Simulation summary

TaNbO5 in Pm, neutral Nb vacancy, 28-atom cell, from the pure elements by PBEsol -> defect formation energy 15.4 eV
trigonal Ga4N2PAs in P3m1, trigonal, neutral V(Ga) center (next to 3 As and 1 P), 32 atoms per supercell, pure elements as reference by PBEsol (remark: doubtful: it includes the strain energy of another functional's geometry) -> defect formation energy 0.9 eV
rhombohedral ZrLi2TeO6 in R3, rhombohedral, neutral V(Li) center (site 1 of 2), 40 atoms per supercell, pure elements as reference by SCAN (remark: doubtful: it includes the strain energy of another functional's geometry) -> defect formation energy 5.5 eV
trigonal MoWS3Se in P3m1, trigonal, neutral Mo(W) center, 24 atoms per supercell, pure elements as reference by r2SCAN+rVV10 (remark: doubtful: it includes the strain energy of another functional's geometry) -> defect formation energy -0.3 eV
Sn2S3Se, neutral Se-on-S antisite (site 1 of 3) in a sheet, 36-atom cell, from the pure elements by PBE (remark: doubtful: it includes the strain energy of another functional's geometry) -> defect formation energy 0.1 eV
sillimanite (Al2SiO5), neutral Si(Al) center (6-fold site), 32 atoms per supercell, pure elements as reference by LDA (remark: doubtful: it includes the strain energy of another functional's geometry) -> defect formation energy 5.0 eV
In2AlP2As in P3m1, neutral Al-on-As antisite, 24-atom cell, from the pure elements by PET-OMat-S (machine-learned potential) -> defect formation energy 1.9 eV
monoclinic AlGa3As4 in Cm, monoclinic, neutral V(Ga) center (site 1 of 3), 32 atoms per supercell, pure elements as reference by PW91 (remark: doubtful: it includes the strain energy of another functional's geometry) -> defect formation energy 3.2 eV
CuAu-ordered GaAlAs2 in P-4m2, neutral Al vacancy, 32-atom cell, from the pure elements by LDA -> defect formation energy 4.0 eV
cubic Ta4GeC3 in P-43m, cubic, neutral V(C) center, 64 atoms per supercell, pure elements as reference by LDA -> defect formation energy 1.5 eV
orthorhombic In5P2As3 in Imm2, orthorhombic, neutral In(i) center, 30 atoms per supercell, pure elements as reference by PBE (remark: doubtful) -> defect formation energy 2.6 eV
Li2Mg in Cmcm, neutral Li-on-Mg antisite, 36-atom cell, Li-rich by PET-OMat-S (machine-learned potential) -> defect formation energy 0.0 eV
WMoS2Te2 in P-6m2, neutral H interstitial, 24-atom cell, from the pure elements by LDA (remark: doubtful: it includes the strain energy of another functional's geometry) -> defect formation energy -0.1 eV
trigonal TiHfS4 in P-3m1, trigonal, neutral Hf(i) center, 24 atoms per supercell, pure elements as reference by SevenNet-0+D3(BJ) (machine-learned potential) -> defect formation energy -3.3 eV
triclinic Ga3In5Se5S3 in P1, triclinic, neutral V(Ga) center (site 1 of 3), 32 atoms per supercell, pure elements as reference by PBE+D3(BJ) -> defect formation energy 2.6 eV
monoclinic MgSr2B2S6 in C2/m, monoclinic, neutral V(Sr) center, 33 atoms per supercell, pure elements as reference by PET-OMat-S+D3(BJ) (machine-learned potential) -> defect formation energy 5.9 eV
triclinic InAlGa10P10As2 in P1, triclinic, neutral P(i) center, 24 atoms per supercell, pure elements as reference by r2SCAN+D3(BJ)-ATM (remark: doubtful: it includes the strain energy of another functional's geometry) -> defect formation energy 3.0 eV
cubic silicon diphosphide, neutral V(Si) center, supercell of 24 atoms, under phosphorus-rich conditions by PBEsol -> defect formation energy 2.5 eV
trigonal Ge2SbAsTe5 in P3m1, trigonal, neutral Sb(As) center, 36 atoms per supercell, pure elements as reference by rev-vdW-DF2 -> defect formation energy -0.3 eV
SnGe3Te4 in Cm, neutral Te vacancy (site 3 of 4), 32-atom cell, from the pure elements by LDA (remark: doubtful: it includes the strain energy of another functional's geometry) -> defect formation energy 1.8 eV
Hg2SSe in P3m1, neutral S vacancy, 36-atom cell, from the pure elements by PBE -> defect formation energy 1.0 eV
cassiterite (stannic oxide), neutral V(O) center, supercell of 24 atoms, under oxygen-rich conditions by PBE -> defect formation energy 3.8 eV
hexagonal AlInO3 in P63/mmc, hexagonal, neutral In(Al) center, 30 atoms per supercell, pure elements as reference by r2SCAN (remark: doubtful: it includes the strain energy of another functional's geometry) -> defect formation energy 4.1 eV
NbW2CN2 in P-6m2, neutral W vacancy, 24-atom cell, from the pure elements by PET-OMat-S (machine-learned potential) -> defect formation energy 2.6 eV
trigonal Pd6Si2Ge in P3, trigonal, neutral V(Pd) center (4-fold site), 27 atoms per supercell, pure elements as reference by PBEsol -> defect formation energy 1.6 eV
orthorhombic lithium selenide (Li2Se) in Immm, orthorhombic, neutral F(i) center, biaxially strained by +0.5% in the (110) plane, supercell of 24 atoms, lithium-rich by PBE -> defect formation energy -1.8 eV
monoclinic Cd4MgSe5 in Cm, monoclinic, neutral Mg(Cd) center (site 3 of 4), 30 atoms per supercell, pure elements as reference by revPBE+D3 (remark: doubtful: it includes the strain energy of another functional's geometry) -> defect formation energy -1.3 eV
tetragonal GeSiO4 in I-4, tetragonal, neutral V(Si) center, 30 atoms per supercell, pure elements as reference by LDA (remark: doubtful: it includes the strain energy of another functional's geometry) -> defect formation energy 12.4 eV
HfZr2TiO8 in I-4, neutral Ti vacancy, 48-atom cell, from the pure elements by RPBE (remark: doubtful: it includes the strain energy of another functional's geometry) -> defect formation energy 14.4 eV
orthorhombic FeNaN in Cmc21, orthorhombic, neutral V(Fe) center, -1% biaxial strain in the (10-10) plane of the ordered structure, 24-atom supercell, referenced to the pure elements by PET-OMat-S (machine-learned potential) -> defect formation energy 1.2 eV
trigonal Ag3IBr2 in P-3m1, trigonal, neutral V(Ag) center (next to 6 Br), 24 atoms per supercell, pure elements as reference by PBE -> defect formation energy 0.2 eV
trigonal MoSi4C5 in P3m1, trigonal, neutral V(C) center (site 3 of 5), 40 atoms per supercell, pure elements as reference by MACE-MPA-0 (machine-learned potential) -> defect formation energy 3.1 eV